polar orthorhombic HfO2 (space group #29), Y-for-Hf substitution complexed with an Y-for-Hf substitution (YHf–YHf), charge -1, spin 1/2, about C1 symmetry, nucleus: Y with 8 O at 2.15 to 3.02 Å, part of the defect, 2.38 Å from the atom with the most spin by HSE06 (remark: this charge is never the stable one; the electron may be partly the host's own) -> net spin within the atom's Voronoi cell -0.002 electrons, d contribution to the site's PAW-sphere spin magnetisation -0.004 electrons